Calculated properties

HSE06 hybrid DFT predicts that CuAgAl2S2Te2 (space group P1) has a theoretical energy gap of 2.43 eV. r2SCAN meta-GGA predicts that the neutral silicon vacancy (V_Si) in ordered Ge0.2Si0.8O2 (space group F222) (30 atoms per supercell, pure elements as reference) (remark: doubtful: two programs disagree under PBEsol) has an energy of formation of 14.12 eV. r2SCAN meta-GGA gives the (0 0 1) facet of AuCu2 (space group I41/amd) (17.2 Å thin film) a WF of 4.82 eV. r2SCAN+D3(BJ) predicts that the neutral tantalum vacancy (Vac_Ta) (site 1 of 3) in Ta4Nb3VC8 (space group P2/m) (32 atoms per supercell, pure elements as reference) has an energy of formation of 4.47 eV. HSE06 hybrid DFT gives the (11-20) facet of Cr3N (space group P6322) (9.2 Å thin film) a theoretical energy gap of 0.00 eV. GGA-PBEsol gives a neutral Hf interstitial in Hf5Sb3 (space group Fmmm) (32-atom cell, Hf-rich) an energy of formation of 4.77 eV. PET-OMat-S (machine-learned potential) gives Sr4Ag (space group Fmmm) a K0 of 15 GPa. rev-vdW-DF2 predicts that the (1 0 0) facet of In2AlN2As (space group Imm2) (7.3 Å thin film) has an ionization energy of 5.37 eV.